r2SCAN+rVV10 predicts that a Ti atom (in C4H13N2OTi; bonded to O and 2 N, and to 2 O of the surface) of the adsorbed product of the step O-Ti(NMe2)3* + H2O → O-Ti(NMe2)2(OH)* + HNMe2 (earlier: Ti(NMe2)4 binds at O-H and loses NMe2 as HNMe2) on a-Ta2O5 functionalized with OH at 4.7 groups/nm² (coverage 0.79 × 10¹⁴ cm⁻²) (remark: one small patch, and a learned potential made the glass; the surface is metastable, as it has a lower form; the product may have lower forms) has a bond length Ti-O of 1.75 Å, a shortest bond length Ti-N of 1.86 Å, a longest bond length Ti-N of 2.15 Å, a shortest bond length Ti-O (to the surface) of 2.04 Å, a longest bond length Ti-O (to the surface) of 2.08 Å and a height above the adsorbate-free surface's top heavy atom of -0.9 Å.